First-principles data

Formula  Space group  Theory  Remark  Result
CdZn4S3Te2  No. 160  PBE  -  hole eff. mass (directional harmonic avg.) 0.218 m0; Hill shear modulus 23.06 GPa; polycrystalline Young's modulus (Hill) 60.35 GPa; stiffness matrix element C11 84.06 GPa; stiffness matrix element C12 38.33 GPa
Sn3GeSe8  P2/m  r2SCAN+D3(BJ)  doubtful  hole eff. mass (directional harmonic avg.) 0.458 m0
Na2TiMoO6  No. 146  revPBE  doubtful  hole eff. mass (directional harmonic avg.) 2.359 m0
ordered Hf0.8Zr0.2Se2  No. 12  GLLB-SC  -  hole eff. mass (directional harmonic avg.) 0.350 m0